When GaAs is calculated with HSEsol, the theoretical smallest direct gap is 0.919 eV. Measurements on it find a band gap of 1.43 eV (bulk).